Simulation summary

Crystal & Symmetry & System & Theory & Remark & Result \\
\hline
orthorhombic SnGeSi$_8$ & Imm2 & -1% [001] uniaxial strain & r2SCAN & - & strain energy per atom 0.817 meV/atom; uniaxial stress (tension positive) -1.180 GPa \\
fcc palladium & - & biaxially strained by +1.5% in the (111) plane & MEAM (force field) & - & strain energy per atom 5.353 meV/atom; average of the two in-plane principal stresses (tension taken as positive) 3.688 GPa \\
tetragonal Co$_2$Pt$_3$Ni$_2$ & I4mm & +2.4% [110] uniaxial strain & EAM (force field) & doubtful & strain energy per atom 1.665 meV/atom; uniaxial stress (tension positive) 1.248 GPa \\
CsCl-type IrAl & - & +2% [110] uniaxial strain & PET-MAD-S 1.6 (machine-learned potential) & - & strain energy per atom 5.119 meV/atom; uniaxial stress (tension positive) 5.980 GPa \\